Computed values

[PBEsol] Ba3Ru2O8 (R-3m): near-EF spin polarization = -44.87 %, largest on-site spin moment = 0.563 μB
[N12-SX] Ag6NbSbSe6Te2 (R3m) (remark: doubtful: it includes the strain energy of another functional's geometry): excess enthalpy over a mechanical mixture of R3m Ag3NbSe3Te and R3m Ag3SbSe3Te = -1.441 meV/atom